DFT results

Compound	Space group	Theory	Calculated VBM–CBM gap [eV]
Sc-Mg-Co compound Sc₂Mg₃Co	P4/mmm	r²SCAN	0.00